First-principles data

We ran learned potential, on a structure that it relaxed and DFT didn't on the (131) surface of TmZrNi8As4 (space group Cmmm) and found that its N adsorption energy from a machine-learned potential (geometry optimized with that potential, not DFT) is -0.30 eV.
When the (110) surface of MgNi4As2 (space group P42/mnm) is calculated with learned potential, on a structure that it relaxed and DFT didn't, the N adsorption energy from a machine-learned potential (geometry optimized with that potential, not DFT) is -0.03 eV.